DFT results

Calculations on Au4MnTi in Cmmm, no. 65 with MACE-MPA-0 (machine-learned potential) yield a volume of 17.1 Å³/atom.

Calculations on Zn4SSe3 in P-43m (at 4 GPa) with GGA-PBEsol yield a volume of 20.5 Å³/atom.

Calculations on wurtzite aluminum phosphide (+1.6% biaxial strain in the (0001) plane) with GFN1-xTB (tight binding) yield a volume of 22.0 Å³/atom.

With HISS, we obtain for MoSiGe in P3212, no. 153 (at 6 GPa) a volume of 13.4 Å³/atom.

Calculations on Ga2In2As3Sb in P3m1, no. 156 with GFN1-xTB (tight binding) yield a volume of 26.6 Å³/atom.

With r²SCAN+rVV10, we obtain for Zn4CdO5 in R3m, no. 160 (+1% biaxial strain in the (0001) plane) a volume of 12.6 Å³/atom.

Calculations on SbRh3 in Pm-3m with DFT-LDA yield a volume of 14.6 Å³/atom.

Calculations on ScIn3Se4Te2 in Cm with r²SCAN+D3(BJ) yield a volume of 29.3 Å³/atom.